Simulation summary

Formula & Space group & Theory & Remark & Highest phonon wavenumber at q = 0 (without LO–TO splitting) [cm^-1] \\
\hline
Rb2SBr4 & I4/mmm & PET-OMat-S (machine-learned potential) & without LO-TO splitting & 208 \\